HfB2 (P6/mmm), dissolved Sc, rich limits set by the pure elements or spontaneous vacancies, ignoring other compounds; PBEsol on r²SCAN geometries (remark: the same calculation in r2SCAN missed its lab check; may not be converged with the cell's size; this route is in doubt); activation energy for Hf-vacancy-mediated diffusion at equilibrium under Hf-rich conditions, referenced to the most stable site: 11.85 eV; activation energy for Hf-vacancy-mediated diffusion at equilibrium under B-rich conditions, referenced to the most stable site: 8.61 eV
acetic acid adsorbed on bare Ge(111), with adatoms and rest atoms (2×2), coverage 0.60 per nm², intact; RPBE-D3//r²SCAN+rVV10 (remark: the same calculation in r2SCAN+rVV10 missed its lab check; at best metastable, as a reacted form is lower in r2SCAN+rVV10); ΔE_ads (negative means binding): -0.36 eV
Sb adatom on Mo(100); DFT (PBEsol) (remark: the same calculation in r2SCAN+rVV10 missed its lab check on barriers; probably depends on the cell's size); energy barrier for the exchange mechanism with a surface atom: 1.714 eV
5-coordinated surface site of GaF₃ (011̄2), reaction Ga(NH2)* + 2 F* → Ga vacancy + GaF2(NH2)(g) at a top Ga atom (originally bonded to 5 F), lateral cell area of 2.01 nm²; RPBE//r²SCAN+rVV10 (remark: not checked against measurements); energy to desorb the etch product: 2.83 eV
a-In–Ga–Zn–O with cation ratio In:Ga:Zn = 1:4:1, O atom (bonded to 3 Ga and 1 Zn; 2.97 Å from the defect) at an O vacancy holding one H (charge -1; as H on metal; the missing O was bonded to 1 In, 2 Ga and 1 Zn; nearest metals Zn at 2.1 Å, In at 2.2 Å, Ga at 2.2 Å, Ga at 2.8 Å and Zn at 3.1 Å); r2SCAN meta-GGA (remark: not checked against measurements; a learned potential made the glass; it may ionize in a larger cell; metals trap two of the electrons, and in HSE06 such forms are almost never as stable as charge +1; without the cell's charged background, about 0.2 eV higher per unit of positive charge; with the core hole its sign may differ); O 1s binding energy shift in the initial-state approximation, relative to the O mean in the pristine film: 0.37 eV; O 1s binding energy shift without final-state effects, relative to the same atom in the absence of the defect: 0.26 eV
(111)-oriented CoSi₂ with a bare surface ending in the atomic planes Si, Co, Si, I atom (bonded to Si and Co of the surface; one of 2 alike) of reacted SiI4 (split into I2Si (on Co and Si) and 2 × I (on Co and Si)), adsorbed at an areal density of 0.91/nm²; RPBE ΔSCF on r²SCAN+rVV10 geometries (remark: its lab check passed, but had no case like this; other products may be lower); binding energy of the I 3d5/2 photoemission line (zero at the Fermi level, calibrated using one measured line): 619.57 eV
alpha-quartz SiO2 (P3221), N on O's site next to interstitial Li, net spin 1 μB at charge +1 and 0 μB at charge 0; r2SCAN meta-GGA (remark: such energies were too low in their lab check); vertical emission energy for radiative electron capture at charge state +1: 3.76 eV; E_abs for electron photoemission to the conduction band from q = 0 (vertical): 6.29 eV; vertical emission energy for radiative hole capture at charge state 0: 0.32 eV; Franck-Condon photoionization energy for hole release from charge +1: 2.85 eV
rhombohedral molybdenum disulfide, point defect Li_Mo, under the most favourable growth conditions for the dopant, Δμ_Li = -2.27 eV and Δμ_Mo = -2.97 eV relative to the elemental phases; r²SCAN+rVV10 with HSE06 band edges (remark: the defect may not keep this charge in a larger cell; an unsure finite-size correction; not checked against measurements); E_form at the VBM (q = -4): 8.18 eV